## vacancy-compensated La-doped Pca2₁ Hf0.5Zr0.5O2, La on 12.5% of cation sites and vacancies on 3.12% of O sites, coherent with the (001) plane of the polar phase at +2% biaxial strain, in its own most stable orientation, one SQS supercell (Hf14Zr14La4O62)
DFT (PBEsol) results
remark: not checked against measurements; the best-oriented polar phase is strongly distorted
min(apc, bpc, cpc): 5.052 Å
intermediate axis length of the pseudocubic unit cell: 5.208 Å
longest pseudocubic lattice constant: 5.384 Å

## 4H-silicon carbide [#186], Ti-Si pair (TiSi–SiC), 4H polytype, charge state +3, point group Cs
DFT (r2SCAN) results
remark: the ground state's spin is unsure
average Si–C bond length over 3 bonds to the defect Si: 1.856 Å
net spin magnetic moment: 1 μB

## bare Mo(110), band of the up-and-down vibration of H bonded to three Mo (mixed with the in-plane vibration of H bonded to three Mo; the higher in wavenumber of 2 such; one mode per cell) at the reacting site before the step SiH2* → SiH* + H* (earlier: SiH4 dissociates at its bond to H, then the fragment gives H to the face), 1.1 nm² cell
rev-vdW-DF2 results
remark: such values missed their lab check in r2SCAN+rVV10
wave number (harmonic): 1175 cm-1

## non-crystalline In–Ga–Zn oxide with [In]:[Ga]:[Zn] = 2:3:1, Ga atom (bonded to 5 O at 1.89 to 1.98 Å), quenched structure 8, no defects
LAK on r²SCAN geometries results
remark: such values missed their lab check; a learned potential made the glass
gallium-71 quadrupolar coupling C_Q: 21.9 MHz

## gaseous RuO3F2, name: difluorotrioxoruthenium
G0W0@ωB97X-D3(BJ)//ωB97X-D3(BJ) results
remark: not checked against measurements; spin-contaminated
electron binding energy of occupied level 1, numbered downward from the highest with degenerate levels taken together: 13.1 eV
electron binding energy of occupied level 2, numbered downward from the highest with degenerate levels taken together: 13.9 eV
electron binding energy of occupied level 3, numbered downward from the highest with degenerate levels taken together: 13.9 eV
electron binding energy of occupied level 4, numbered downward from the highest with degenerate levels taken together: 14.2 eV
electron binding energy of occupied level 5, numbered downward from the highest with degenerate levels taken together: 14.2 eV
electron binding energy of occupied level 6, numbered downward from the highest with degenerate levels taken together: 14.9 eV

## amorphous In-Ga-O with In:Ga = 1:1, O atom (bonded to 3 In and 1 Ga; 3.33 Å from the defect) at an O vacancy holding two H (charge +2; as one H on metal and a hydroxyl; the missing O was bonded to 3 In and 1 Ga; nearest metals In at 2.0 Å, In at 2.2 Å, Ga at 2.4 Å, In at 2.8 Å and In at 3.8 Å)
HSE06 on r²SCAN geometries results
remark: such values missed their lab check; a learned potential made the glass
oxygen-17 quadrupolar coupling C_Q: -2.53 MHz

## zinc blende gallium arsenide [#216], interstitial Au (Au_i), q = +1
PBEsol (partly with r²SCAN force constants) + T-matrix results
remark: not checked against measurements; the defect's scattering is probably a little low; a charged defect's resonance can depend on the cell's size; rough, as an atom is too loosely held to be harmonic
lowest phonon scattering resonance frequency (sharp or broad) from phase-shift analysis: 0.86 THz

## a layer of atomic F on the Pd(111) surface, 5.0 F atoms/nm²
rev-vdW-DF2 results
remark: this method missed its lab check on pure metals
integral adsorption energy per F atom relative to gaseous HF − ½ H2, negative if exothermic: 0.50 eV

## cubic scandium oxide [#206], vacancy-In pair (VSc–InSc), at the global minimum of its migration energy profile
hybrid DFT (HSE06) results
remark: a rival form or path lies close; not checked against measurements
defect relaxation volume in charge state -3 at EF = E_VBM: 13.7 Å³
relaxation volume for q = -3, EF at the CBM: 9.8 Å³

## reaction Ni(iPr-dad)2(g) + 2 SiH2I2(g) → NiSi2(s) + 2 iPr-dad(g) + 2 H2(g) + 2 I2(g), iPr-dad: 1,4-diisopropyl-1,4-diazabutadiene
ωB97M(2) with measured sublimation enthalpies and rev-vdW-DF2's formation energy of the solid results
remark: the same calculation in ωB97M-V missed its lab check
change in enthalpy on reaction, ΔH, at 298 K: 2.12 eV

## unpassivated Pt(111) surface, reaction Ni(CO)4 → Ni(CO)3* + CO* (dissociative adsorption), cell cross-section 1.07 nm² parallel to the surface
r²SCAN+rVV10 results
remark: its electronic state is in doubt
d(Ni–C) at the TS (bond cleaved): 2.36 Å
lower-bound estimate of the transition structure's imaginary frequency: 97 cm-1

## aqueous Si(OSiH3)F2-OSiH3 + F⁻ reaction (Si–O cleavage, SiO2 cluster model), etchant 1 mol dm⁻³, 1 additional explicit solvent water, associative mechanism
PBE0-D3(BJ)/SMD//B3LYP-D4 results
remark: this method missed its lab check; in ωB97M-V/SMD it lies below a neighboring minimum, so is no barrier from that side; with so few waters the separated reactants lie too high, so the etchant seems too reactive
free energy of the second transition state (formation of the Si–O bond) relative to the isolated reactants at 25 °C: -13.0 kJ/mol